DFT results

Q: What does r2SCAN meta-GGA give for Fe6Al2B [No. 225]?
A: The mean Bader charge (Fe) is -0.26 e, the mean Bader charge (Al) is 1.26 e and the mean Bader charge (B) is -0.95 e.